Simulation summary

| Crystal | Space group | System | Method | Remark | Result | expt. |
|---|---|---|---|---|---|---|
| chalcopyrite ZnSiAs2 | I-42d | (110) surface | HSE06, with the vacuum from r2SCAN+rVV10 | - | ionisation energy by HSE06 5.38 eV; electron affinity by HSE06 at the most stable face 3.68 eV | - |
| intermetallic Ba2La5Cu12 | R-3m | - | r2SCAN | - | density 6.41 g/cm³; cohesive energy 3.87 eV/atom; states at Fermi level 0.692 per eV per atom | - |
| Ba5Ni3Ti2O15 (barium nickel titanium oxide) | P-3m1 | - | r2SCAN+U | - | volume 12.6 Å³/atom | - |
| Ag/Ag(100) at +2% strain, 290 K and 2 ML/s | - | - | VASP (PBE) | - | terrace barrier 0.470 eV; descent barrier 0.600 eV; log10 of the islands per cm² 12.77; seed left bare at 1 ML 29.8 %; atoms swapped into the seed 0.0 % | - |
| Bi in Ag at 480 °C and +1.5 GPa | - | - | PBEsol barriers and modes in the five-frequency model | positive pressure is hydrostatic tension | log10 of the solute's D in cm²/s -11.31 | - |
| Cs2Sn2O3 (cesium tin oxide) | Pnma | - | r2SCAN | - | density 4.71 g/cm³; energy above competing phases -68 meV/atom; cohesive energy 3.92 eV/atom | density 4.84 g/cm³ (orthorhombic) |
| SrLaBiTe | P4/mmm | - | r2SCAN+rVV10 | - | formation energy -1.63 eV/atom | - |
| LiGdOSe | P4/nmm | face: (0 0 1) | r2SCAN, with faces that a learned potential relaxed and DFT didn't | - | formation energy of a 5 nm particle, from slabs that a learned potential relaxed and DFT didn't -2.487 eV per atom | - |
| Ca6SnSbO2 | Fm-3m | (1 1 0) surface plane | r2SCAN | - | work function 2.86 eV | - |
| intermetallic ThAu2Pb | Fm-3m | - | PBE | - | formation energy -0.55 eV/atom | - |
| 0.7 µm of AlAs, doped to 1e15 cm⁻³ | - | - | band-to-band tunnelling in the simulated diode, from HSE06-matched PBE bands | an upper limit | log10 of the tunnelling current at breakdown -20 A/cm² | - |
| Rb4PbO4 (rubidium lead oxide) | P-1 | - | HSE06 | - | theoretical least direct gap 3.15 eV | - |
| LiMgHfPd | P4/nmm | (001) surface | learned potential, on a structure that it relaxed and DFT didn't | - | adsorption energy of N by a learned potential, which relaxed the structure -1.05 eV | - |
| MgAs2O6 | C2/c | - | r2SCAN | - | volume 12.8 Å³/atom | - |
| intermetallic Hf2Ga3Bi | Cmcm | - | r2SCAN | - | volume 19.6 Å³/atom | - |
| Rh on Ir(111) at +1.5% strain and 120 °C | - | - | VASP (RPBE) | - | d-band centre -1.73 eV; lowest exchange energy with the second layer 0.00 eV; CO adsorption energy -1.59 eV; C-O stretch of atop CO 2032 cm⁻¹ | - |
| KLi2Sb | P63/mmc | - | HSE06 | - | theoretical least direct gap 1.10 eV | - |
| Mg2BeCl6 | P-31m | (10-11) surface | r2SCAN+rVV10 | - | surface energy 0.18 J/m2 | - |
| La2Ni2GaGe3 (lanthanum nickel gallium germanide) | Amm2 | (1 1 3) surface plane | RPBE | - | adsorption energy of H by RPBE -0.24 eV | - |
| Zr11Te8 | P2/m | - | r2SCAN+rVV10 | - | formation energy -0.89 eV/atom | - |
| intermetallic Hf2Pb | I4/mmm | - | r2SCAN+rVV10 | - | density 14.11 g/cm³; cohesive energy 5.64 eV/atom; states at Fermi level 0.37 per eV per atom | - |
| Lu3Y2Pt2Sn | I-42m | - | r2SCAN | - | density 10.16 g/cm³; energy above competing phases 52 meV/atom; cohesive energy 5.48 eV/atom; states at Fermi level 0.84 per eV per atom | - |
| MgCd3Cl8 | R-3m | - | r2SCAN+U, scaled to measurement | - | energy of Mn²⁺'s emission from r2SCAN+U 1.88 eV | - |
| MoSe2: monolayer MoSe2 with 1 F, 1 Mo and 1 O added, and 1 Se removed, structure d0bddd | - | - | Our DFT code (PBEsol) | - | energy from the start -5.25 eV | - |
| Cu3Au-type Pt3Cd | - | - | PBE | - | formation energy -0.18 eV/atom | - |
| GaSe, doped with 10^16.6 cm⁻³ Cd and 10^16 cm⁻³ O, grown at 750 °C with anion share 1 | - | - | HSE06 defect energies in mass-action equilibrium | - | log10 of the holes per cm³ 15.55; log10 of the compensating charge per cm³ 13.67 | - |
| Cs3RbH4 (cesium rubidium hydride) | Im-3m | - | HSE06 | - | theoretical least direct gap 3.09 eV | - |
| intermetallic YNi4Cu | P-6m2 | - | r2SCAN | - | density 7.97 g/cm³; energy above competing phases 2 meV/atom; cohesive energy 4.71 eV/atom; states at Fermi level 0.80 per eV per atom | - |
| intermetallic Pt2AuGa | P2/m | (1 0 0) surface plane | r2SCAN | - | surface energy 1.13 J/m2 | - |
| BaY2PtO5 (barium yttrium platinum oxide) | P4/mbm | (1 1 0) surface plane | r2SCAN | - | surface energy 1.47 J/m2 | - |
| GaP doped with 1 × 10¹⁷ cm⁻³ zinc at a strain of +0.19% | - | - | VASP (r2SCAN) | - | binding energy 58.1 meV; rms radius 2.09 nm; freeze-out temperature 185 K | - |
| Pt3Si | I4/mcm | - | r2SCAN | - | net magnetic moment 0.00 μB/atom | - |